Simulation summary

Pb2FeTaO6 (lead iron tantalate) (P4/mmm, tetragonal), [110]–[001] shear strain: +5.4%
functional: GGA-PBEsol
remark: not the ground state
average nearest-neighbor distance: 2.105 angstrom
min. Fe–1NN distance: 1.974 angstrom
first-shell Fe bond distance (max.): 2.047 angstrom

La2MgIn9 (P-3m1), +3% biaxial strain in the (0001) plane
functional: r²SCAN
remark: doubtful
strain energy: 15.01 meV atom⁻¹